{"formula": "SrMg5Pd2", "sg": "Immm", "xc": "DFT (r2SCAN)", "ε″ (interband, 0.5 eV)": 112, "ε″ (interband, 0.75 eV)": 51, "ε″ (interband, 1 eV)": 31, "ε″ (interband, 1.25 eV)": 21, "ε″ (interband, 1.5 eV)": 13, "ε″ (interband, 2 eV)": 6.6}
{"formula": "Sc2Zn5In", "sg": "Cmcm", "xc": "DFT (r2SCAN)", "D(EF) [per eV per atom]": 0.49}
{"formula": "TbAgTe2", "sg": "P-42_1m", "xc": "r²SCAN+rVV10", "shortest Ag–Te distance [angstrom]": 2.89, "shortest Tb–Te distance [angstrom]": 3.02}
{"formula": "NH4F·NH3", "sg": "Pca21", "xc": "r²SCAN+rVV10", "occupation n_2p per N atom": 4.3, "occupied N 2p band center relative to the valence band maximum [eV]": -4.63, "occupation n_1s per H atom": 0.5, "occupied H 1s band center relative to the valence band maximum [eV]": -5.80, "occupation n_2p per F atom": 5.7, "occupied F 2p band center relative to the valence band maximum [eV]": -1.64}
{"formula": "LuAu2", "sg": "I4/mmm", "xc": "DFT (r2SCAN)", "mean Bader basin volume V_Bader of Lu [Å³]": 13.5, "mean Bader basin volume V_Bader of Au [Å³]": 22.9}
{"formula": "C7H6Cl2OS", "sg": "P2_12_12_1", "xc": "r²SCAN+rVV10 shifted to the HSE06 gap", "zero-frequency electronic refractive index": 1.79, "high-frequency dielectric constant ε∞": 3.20, "589 nm refractive index": 1.83, "static electronic birefringence": 0.127, "birefringence at 589 nm": 0.142, "Abbe number": 25}
{"formula": "La2Ni4AgAs3", "sg": "P-4m2", "xc": "DFT (r2SCAN)", "L* value": 73, "a* coordinate in CIELAB color space": 0.00, "b*": 2, "chroma C*": 2}
{"formula": "Hf2PN", "sg": "P63/mmc", "xc": "DFT (r2SCAN)", "ρλ figure of merit along the worst transport axis [×10⁻¹⁶ Ω m²]": 48.8}
{"formula": "D019 NbCo3", "xc": "DFT (r2SCAN)", "max. atomic-sphere spin moment ms [μB]": 1.22, "altermagnetic stabilisation energy, min E_other − min EAM [meV per magnetic atom]": -21}
{"formula": "MgV5O10", "sg": "P1", "xc": "hybrid DFT (HSE06)", "calculated energy band gap [eV]": 1.70}
{"formula": "Sr3Mg4Si4", "sg": "Immm", "xc": "DFT (r2SCAN)", "optical reflectivity R at 450 nm [%]": 59, "optical reflectivity R at 550 nm [%]": 53, "optical reflectivity R at 633 nm [%]": 49, "optical reflectivity R at 650 nm [%]": 49}
{"formula": "Bi3Sb2", "sg": "Cm", "xc": "r²SCAN+rVV10", "occupation n_5p per Sb atom": 3.3, "occupied Sb 5p band center relative to the Fermi level [eV]": -2.73}